Calculated properties

Bi3Ca5F (#140), Ca vacancy, site 16l at 0.15 0.65 0.14 / r2SCAN+rVV10 with HSE06 band edges (remark: further charges may be stable) / unpaired-spin count for q = -1 1 / unpaired-spin count for q = -2 0.00
BaGaHSn (#156), K incorporated on the Ba sublattice, in equilibrium with the phases into which the crystal would decompose / r2SCAN with HSE06 band edges / E_form at the VBM (q = +1) 1.53 eV / E_form at the VBM (q = 0) 0.94 eV / E_form at the VBM (q = -1) 0.95 eV
K3Na2P3Sn (#64), P vacancy, site 16g at 0.16 0.22 0.6, in the growth that favours it most / r2SCAN+rVV10 with HSE06 band edges (remark: further charges may be stable) / formation energy ΔEf with the Fermi level at the center of the bandgap 0.51 eV
Cd4SeTe3 (#25), Nd incorporated on the Cd sublattice, site 1b at 0 0.5 0.04, in the growth that favours it most / r2SCAN+rVV10 with HSE06 band edges / E_form at the VBM (q = +1) 0.38 eV / E_form at the VBM (q = 0) 1.76 eV
polar orthorhombic O2Zr, Co interstitial defect / DFT-HSE06 / ZPL position for electron capture by a center of charge +2 2.86 eV / reorganisation energy λ for electron capture by a centre of charge +2 1.24 eV / average vibrational quantum for electron capture by a centre of charge +2 71 meV / lower-bound Huang-Rhys factor for capture of an electron by the defect with charge +2 17.6 / classical electron capture barrier for charge state +2 0.53 eV / emission maximum assuming radiative electron capture by a center of charge +2 1.62 eV
TeZn (#186), Sb incorporated on the Te sublattice, site 2b at 1/3 2/3 0.47 / r2SCAN+rVV10 with HSE06 band edges / unpaired-spin count for q = 0 1 / unpaired-spin count for q = -1 0.00
shcherbinaite (O5V2), Mo incorporated on the vanadium sublattice / r2SCAN+rVV10 with HSE06 band edges (remark: further charges may be stable) / zero-phonon line for hole capture in charge state 0 2.68 eV / relaxation energy for hole capture in charge state 0 0.51 eV / average vibrational quantum for hole capture by a center of charge 0 88 meV / HR factor S, lower limit (h⁺ capture, charge state 0) 5.8 / classical NMP hole-capture barrier (initial charge state 0) 2.29 eV / emission peak energy for radiative hole capture in charge state 0 2.17 eV
YCuTeS (P21/c), Mg on Cu's site / r2SCAN with HSE06 band edges / (+1/0) thermodynamic transition level above the valence band edge 1.12 eV / (+1/0) thermodynamic transition level below the conduction band edge 0.01 eV